Computed values

crystal; system; method; remark; common logarithm of the reaction probability per surface collision from the gas phase at 300 °C, layer blocking not included
*HCOOH → *HCOO + *H on CO*-precovered Mo(110), 7.1 CO* nm⁻²; surface cell area 1.12 nm²; harmonic transition-state theory on r2SCAN+rVV10//rev-vdW-DF2; "the same calculation in rev-vdW-DF2 missed its lab check on clean surfaces' barriers; the layer rearranges into a higher form than its reference, and a lower one may exist; any barrier to entering the layer is left out"; 0.0
reaction RuCl2(CO)3* → RuCl2(CO)2* + CO* on Ru/Si-terminated CsCl-type RuSi(110) precovered with 6.2 CH3 per nm²; surface cell area 0.97 nm²; harmonic transition-state theory on RPBE//rev-vdW-DF2; "the surface itself rearranges; the layer rearranges into a higher form than its reference, and a lower one may exist; may be too fast, as any rise to the separated fragments isn't counted"; -28.7
the reaction Rh(CH2CHCH2)(CO)2* → Rh(CH2CHCH2)(CO)* + CO* on Rh(111) precovered with 7.9 O per nm²; 1.01 nm² cell; harmonic transition-state theory on optB88-vdW//rev-vdW-DF2; "the same calculation in rev-vdW-DF2 missed its lab check on clean surfaces' barriers; the saddle has no imaginary mode on a rigid slab; the layer rearranges into a higher form than its reference, and a lower one may exist; the search may have missed a lower arrangement of the layer; may be too fast, as any rise to the separated fragments isn't counted"; 0.0
*(CH3)3CNH2 → *CH3C(CH2)(CH3)NH2 + *H on CH2CHCH2*-precovered Ir(111), 2.9 CH2CHCH2* nm⁻²; surface cell area 1.03 nm²; harmonic transition-state theory on r2SCAN+rVV10//rev-vdW-DF2; "the same calculation in rev-vdW-DF2 missed its lab check on clean surfaces' barriers; any barrier to entering the layer is left out; may be too fast, as any rise to the separated fragments isn't counted"; -0.1